First-principles data

Crystal, Symmetry, System, Method, Remark, Result
"Si-O scission of Si(CH2CH2CF3)(OH)2-OSiH3 by H2O in pure water, modelling a low-k film or a silane-derived monolayer", -, "associative mechanism, in pure water, 3 extra water molecules treated explicitly", ωB97M-V/SMD//B3LYP-D4, this method missed its lab check, "electronic energy of the entrance-channel complex relative to the separated-reactant asymptote -41.2 kJ mol⁻¹; electronic energy ΔE of transition state 1 (2 hydrogen transfers and Si–O bond formation) referenced to the free reactants 37.6 kJ mol⁻¹; electronic energy of the intermediate (IM, adduct) relative to the separated-reactant asymptote 33.5 kJ mol⁻¹; electronic energy ΔEel of the second TS (H transfer with rupture of the Si–O bond) referenced to the infinitely separated reactants 36.8 kJ mol⁻¹; electronic energy of the product complex relative to the isolated reactants -24.5 kJ mol⁻¹"
amorphous indium gallium oxide with an atomic In:Ga ratio of 3:1, -, "O atom (neighbours Ga at 1.90 Å (which has 4 O), Ga at 1.96 Å (6 O), In at 2.08 Å (5 O)), no defects, quench #7, broadening = 1 eV, energy calibrated to expt. ZnO peak", r²SCAN with half a core hole, such values missed their lab check; a learned potential made the glass, O K-edge onset energy (σ = 0.25 Mb) 531.36 eV; centre of gravity of the oxygen K-edge X-ray absorption spectrum over 528–548 eV 538.91 eV; O K-edge XANES peak energy (peak 1 of 2) 534.9 eV; position of the 2nd of 2 oxygen K-edge absorption peaks 539.6 eV
orthorhombic tantalum(V) nitride, "Cmcm, #63", Pd_i, r²SCAN with HSE06 band edges, a lower state may be missing, zero-phonon line for hole capture in charge state 0 1.32 eV; Franck–Condon shift for hole capture at charge 0 0.52 eV; mean phonon energy ħω for hole capture at q = 0 52 meV; lower-bound estimate of the Huang–Rhys parameter S for hole trapping in charge state 0 10.0; classical hole capture barrier (q = 0) 0.31 eV; full width at half maximum of the emission band at 300 K for hole capture at charge 0 0.44 eV
amorphous In-Zn oxide (In:Zn = 1:1), -, "O atom (neighbours Zn at 1.98 Å (which has 4 O), Zn at 2.00 Å (4 O), In at 2.10 Å (4 O), In at 2.39 Å (6 O)), defect-free, quenched sample 6", r2SCAN meta-GGA, not checked against measurements; a learned potential made the glass, initial-state oxygen 1s core-electron binding energy minus its mean value in the film without defects 0.47 eV